First-principles data

compound & space group & expt. & functional & shear elastic modulus [GPa] & elastic modulus [GPa] & Poisson's ratio & crystallographic density D_x [g/cc] & B [GPa] & universal elastic anisotropy (A_U) \\
\hline
rhombohedral CrV2MoO6 & R3, rhombohedral & - & r2SCAN+U & 87.1 & 231 & 0.32 & 5.48 & 218 & 0.20 \\
tetragonal Y2CoCu3Ga4 & P-4m2, tetragonal & - & DFT-r2SCAN & 50.4 & 130 & 0.29 & 7.03 & 104 & 0.23 \\
CaCu5-type ThNi5 & - & - & DFT-r2SCAN & 71.0 & 187 & 0.32 & 10.6 & 173 & 0.15 \\
orthorhombic YSe2S & Cmcm, orthorhombic & - & r2SCAN+rVV10 & 33.9 & 85.6 & 0.26 & 5.29 & 51.8 & 2.9 \\
hexagonal ZrRuSn & P-62m, hexagonal & - & DFT-r2SCAN & 58.3 & 156 & 0.34 & 9.19 & 161 & 1.1 \\
orthorhombic Y3ScO6 & Cmc2_1, orthorhombic & - & DFT-r2SCAN & 63.9 & 168 & 0.31 & 5.02 & 147 & 1.1 \\
orthorhombic Ba3SrSi2 & Pmc2_1, orthorhombic & - & DFT-r2SCAN & 12.4 & 31.6 & 0.28 & 4.10 & 23.6 & 0.46 \\
hexagonal Y3PtGa3Sn2 & P-62m, hexagonal & - & DFT-r2SCAN & 26.8 & 71.7 & 0.34 & 7.56 & 73.7 & 3.9 \\
orthorhombic TaV3C & Pnma, orthorhombic & - & DFT-r2SCAN & 137 & 346 & 0.27 & 9.47 & 247 & 0.01 \\
orthorhombic Ca3TaN3 & Cmcm, orthorhombic & - & DFT-r2SCAN & 49.1 & 124 & 0.26 & 4.77 & 86.3 & 0.46 \\
tetragonal Mg4Rh & I4/m, tetragonal & - & DFT-r2SCAN & 35.5 & 87.5 & 0.23 & 3.51 & 52.0 & 2.9 \\
Ni2SiO4 & Fd-3m & shear modulus = 106 GPa (spinel, single crystal, 298 K), density = 5.35 g/cm³ (spinel), bulk modulus = 214 GPa (spinel (γ), 298 K, isothermal, K0' set to 4.0, X-ray diffraction); Ni2SiO4 (olivine, Pnma): Poisson's ratio = 0.29 (single crystal, 298 K, Hill average of single-crystal constants, Brillouin scattering) & r2SCAN+U & 110 & 283 & 0.29 & 5.32 & 225 & 0.00 \\
orthorhombic Y3Ag3Al8 & Immm, orthorhombic & - & DFT-r2SCAN & 54.7 & 136 & 0.24 & 4.95 & 88.5 & 0.44 \\
cubic MgIrSb & F-43m, cubic & - & DFT-r2SCAN & 40.4 & 109 & 0.35 & 9.35 & 122 & 0.02 \\
monoclinic C5H7N9 & Pc, monoclinic & - & r2SCAN+rVV10 & 6.4 & 17.2 & 0.34 & 1.54 & 14.7 & 4.2 \\
tetragonal CsV2OS2 & P4/mmm, tetragonal & - & DFT-r2SCAN & 41.9 & 102 & 0.22 & 4.38 & 50.6 & 1.7 \\
LaMnFeC2 & I-4m2 & - & DFT-r2SCAN & 83.9 & 214 & 0.28 & 7.21 & 161 & 0.73 \\
tetragonal TaSiSe & P4/nmm, tetragonal & - & r2SCAN+rVV10 & 41.0 & 102 & 0.25 & 8.65 & 50.3 & 7.1 \\
Fe2Rh3Al & Cmmm & - & DFT-r2SCAN & 99.3 & 258 & 0.30 & 9.29 & 213 & 0.17 \\
hexagonal Hf6VSb2 & P-62m, hexagonal & - & DFT-r2SCAN & 47.7 & 126 & 0.32 & 11.9 & 118 & 1.3 \\
CaTi4(PO4)6 & R-3 & - & DFT-r2SCAN & 53.8 & 129 & 0.20 & 2.96 & 65.1 & 0.91 \\
chalcopyrite magnesium silicon arsenide & I-42d, tetragonal & - & DFT-r2SCAN & 32.3 & 83.2 & 0.29 & 3.59 & 65.1 & 1.1 \\
hexagonal Ca2PtGa3 & P6_3/mmc, hexagonal & - & DFT-r2SCAN & 52.8 & 130 & 0.23 & 7.01 & 79.5 & 0.08 \\
tetragonal Sr2IrBiN & P4/mmm, tetragonal & - & r2SCAN+rVV10 & 28.8 & 75.8 & 0.32 & 8.00 & 55.3 & 6.0 \\
cubic ScIrPdAl & F-43m, cubic & - & DFT-r2SCAN & 29.7 & 84.2 & 0.42 & 9.97 & 173 & 19 \\
trigonal cesium hexafluoroosmate(IV) & P-3m1, trigonal & - & DFT-r2SCAN & 11.4 & 29.8 & 0.30 & 5.60 & 24.8 & 0.26 \\
Ca4Au3As & I4/mmm & - & DFT-r2SCAN & 26.3 & 68.1 & 0.30 & 7.31 & 55.6 & 0.13 \\
C14H13AgF6N5P & P-1 & - & r2SCAN+rVV10 & 4.7 & 12.9 & 0.38 & 2.05 & 15.4 & 9.0 \\
Ta5Nb5Si6 & Cm & - & DFT-r2SCAN & 118 & 298 & 0.27 & 10 & 211 & 0.17 \\
Y3CoIn & P-1 & - & DFT-r2SCAN & 26.6 & 68.7 & 0.29 & 5.61 & 54.0 & 0.26 \\
monoclinic MgSn(AsO4)2 & C2/m, monoclinic & - & DFT-r2SCAN & 52.9 & 130 & 0.22 & 4.75 & 69.8 & 0.91 \\
PrNiGe2 & Cmcm & - & DFT-r2SCAN & 55.4 & 141 & 0.27 & 7.61 & 104 & 0.17 \\